First-principles data

Sn6GeSi5 in P3m1 was studied in r2SCAN, where its volume equals 27 Å³/atom.